First-principles data

When the S_Ge defect in germanium-I (charge-neutral) is calculated with r2SCAN + T-matrix and Boltzmann transport (remark: this method missed its lab check; rough, as its electronic state depends on the k-points; sensitive to a small gap between the defect's levels), the threshold defect concentration (lowering the lattice thermal conductivity at 300 K by 10%) is 7.7e+18 cm⁻³ and the threshold defect concentration (lowering the lattice thermal conductivity at 300 K by 50%) is 1.2e+20 cm⁻³. We ran LAK on r2SCAN geometries on a Zn atom (bonded to 4 O; 3.60 Å from the defect) at an O vacancy holding one H (charge -1; as H on metal; the missing O was bonded to 2 Ga and 1 Zn; nearest metals Ga at 1.7 Å, Zn at 1.8 Å, Ga at 2.5 Å, Zn at 3.1 Å and Zn at 3.3 Å) in gallium zinc oxide (amorphous, 1 Ga per 5 Zn) (remark: such values missed their lab check; a learned potential made the glass; metals trap two of the electrons, and in HSE06 such forms are almost never as stable as charge +1) and found that its quadrupole coupling C_Q of ⁶⁷Zn is -20.9 MHz. When an S vacancy near the a-Al₂O₃/monolayer-MoS₂ interface (1.5 Å into the monolayer MoS2 from interface 2, at a site bonded to 3 Mo, Fermi level at the VBM of monolayer MoS2, against orthorhombic S8) is calculated with HISS (remark: one site in one model; a nearby site is lower; a lower state of another sort isn't counted; a broken-symmetry spin state; not checked against measurements), the formation energy (charge -1) is 4.36 eV. When the reaction PH3(g) → PH2* + H* (dissociative adsorption; PH2 goes to the Si atom and H to the Ga atom) at the two atoms of one dimer (bare Si and bare Ga) on clean Si(001)-(2×1) surface (lateral cell area of 2.36 nm²) is calculated with HSE06-D3(BJ)//r2SCAN+rVV10 (remark: not checked against measurements; the adsorbed state is at another site), the adsorption energy before reaction (negative if bound) is -1.32 eV. When the reaction O-H* + HfCp(NMe2)3 → O-Hf(C5H5)(NMe2)2* + HNMe2 (HfCp(NMe2)3 = (cyclopentadienyl)tris(dimethylamido)hafnium) at a full inhibitor layer of benzotriazole (bound by benzotriazole + OH* → C6H4N3* + H2O; 2.1 per nm²), less one molecule per cell, on amorphous SiO2 with 4.1 OH per nm² (1.45 nm² cell) is calculated with rev-vdW-DF2//r2SCAN+rVV10 (remark: not checked against measurements; one patch of a glass that a learned potential made; the reference layer relaxed to a lower form; the slab has a lower form), the reaction energy (from the separated reactants to the adsorbed products) is -1.41 eV and the reaction energy (from the separated reactants to the separated products) is -1.26 eV. We ran transition-state theory on optB88-vdW//r2SCAN+rVV10 on the reaction Si-H* + Hf(MeCp)2Me(OMe) → Si-Hf(MeCp)2Me* + MeOH (Hf(MeCp)2Me(OMe) = methoxo(methyl)bis(methylcyclopentadienyl)hafnium) on Si(100)-(2×1), with one H on each dimer atom (1.18 nm² cell, gas at 10 Pa) (remark: r2SCAN+rVV10 missed its lab check on sticking probabilities; a lower path may exist; the saddle may be that of another motion; with estimated vibrations) and found that its log10 of the net rate per site in s⁻¹, ignoring competing reactions (150 °C) is -11.9, its log10 of the net rate per site in s⁻¹, ignoring competing reactions (250 °C) is -10.2, its log10 of the net rate per site in s⁻¹, ignoring competing reactions (350 °C) is -9.1 and its log10 of the net rate per site in s⁻¹, ignoring competing reactions (450 °C) is -8.3. When the aqueous equilibrium [CeF3(H2O)3] ⇌ [CeF3(OH)]⁻ + 2 H2O + H⁺ is calculated with LC-ωPBE-D3(BJ)/SMD//B3LYP-D4 with no outer waters and a literature proton hydration energy (remark: the same calculation in ωB97M-V/SMD missed its lab check; the method's mean absolute error on like measurements is 4.1 log units), the pKa at 25 °C is 14.0. We ran r2SCAN+rVV10 on an unsupported (100) nanosheet comprising 8 cationic layers of t-HfO₂ (P42/nmc) (clean (1×2) slab, indexed to a 3.6 Å × 3.6 Å × 5.2 Å cell) (remark: not checked against measurements; it may have no barrier to the lower form; only metastable) and found that its surface energy (mean of both faces) is 1.92 J/m², its energy relative to the bulk monoclinic (P21/c) phase is 679.4 meV per cation, its energy above the lowest structure found for this film is 80 meV per cation and its magnitude of the difference between its faces' vacuum levels is 0.47 eV. When the gas-phase dissociative ionization e⁻ + GeMe(NH2)3 → Ge(NH2)3 + CH3⁺ + 2 e⁻ is calculated with B2GP-PLYP-D3(BJ)//ωB97X-D3(BJ) (remark: not checked against measurements), the thermochemical threshold energy at 0 K is 13.07 eV. We ran ωB97M-V/SMD//B3LYP-D4 on the first transition state in the aqueous cleavage of the Ge-Ge bond of GeH(GeH3)(OH)-GeH3 (a cluster model of germanium) by HF2⁻ (3 further explicit waters, etchant at 1 mol/L, direct path with no adduct; at this point: Ge-F forms and Ge-Ge breaks) and found that its Ge-Ge Wiberg bond order (bond to the leaving group) is 0.24, its intrinsic atomic orbital charge on the central Ge is 1.00 e, its intrinsic atomic orbital charge on the leaving Ge is -0.32 e and its Ge-F Wiberg bond order (forming bond) is 0.50. When magnesium and tantalum co-doped zinc blende AlN, 33.3 at.% Mg and 16.7 at.% Ta on the cation sublattice (zero pressure, one Al₂₄Mg₁₆Ta₈N₄₈ SQS) is calculated with r2SCAN+rVV10 (remark: not checked against measurements), the energy relative to the wurtzite phase is 91.9 meV per formula unit. We ran harmonic transition-state theory on optB88-vdW//rev-vdW-DF2 on cyclo[C(C(CH₃)₂)CHCHC(CH₃)CHCH]* + O* → cyclo[C(C(CH₂)(CH₃))CHCHC(CH₃)CHCH]* + OH* on Ru(101̄1) (remark: the same calculation in rev-vdW-DF2 missed its lab check on barriers) and found that its log10 of the forward rate constant in s⁻¹ (200 °C, per site at unit coverages) is 0.4, its log10 of the forward rate constant in s⁻¹ (300 °C, per site at unit coverages) is 2.5, its log10 of the forward rate constant in s⁻¹ (400 °C, per site at unit coverages) is 4.0 and its log10 of the backward rate constant in s⁻¹ (300 °C, per site at unit coverages) is 2.7. When a Zn atom (with a share of the trapped electrons; neighbours O at 1.95, 2.06 and 2.08 Å; nearest metal Zn at 2.41 Å; 2.5 Å from the defect) at interstitial H (charge -1; as a hydroxyl; nearest metals Ga at 2.5 Å, Ga at 2.5 Å, Zn at 2.5 Å, Zn at 2.6 Å and Zn at 2.8 Å) in amorphous Ga-Zn oxide (Ga:Zn = 1:1) is calculated with LAK on r2SCAN geometries (remark: such values missed their lab check; a learned potential made the glass; metals trap two of the electrons, and in HSE06 such forms are almost never as stable as charge +1), the quadrupole coupling C_Q of ⁶⁷Zn is -13.1 MHz and the field-gradient asymmetry η is 0.70. When the second transition state in the aqueous cleavage of the Si-C bond of Si(OH)3-CH2SiH3 (a cluster model of SiC or SiCO) by H3PO4 (3 further explicit waters, etchant at 1 mol/L, dissociative path; at this point: Si-C breaks and H transfer) is calculated with ωB97M-V/SMD//B3LYP-D4, the Si-C Wiberg bond order (bond to the leaving group) is 0.05, the intrinsic atomic orbital charge on the central Si is 1.96 e and the intrinsic atomic orbital charge on the leaving C is -0.90 e. When atomic H adsorbed on fluorinated α-Al2O3(0001), with 5.1 terminal F and 5.1 bridging F per nm² (adsorbate density 0.73 nm^-2) is calculated with RPBE-D3//r2SCAN+rVV10 (remark: not checked against measurements), the adsorption energy (negative if bound) is -0.05 eV and the adsorption energy (against half a free H2 molecule) is 2.24 eV. When single Li atom on freestanding 1H-WS₂ monolayer with two adjacent S vacancies in the top S layer is calculated with HSE06+rVV10 on r2SCAN+rVV10 geometries (remark: not checked against measurements), the barrier to pass through the sheet from where it lands (from above) is 5.40 eV and the barrier to pass through the sheet from where it lands (from below) is 5.27 eV.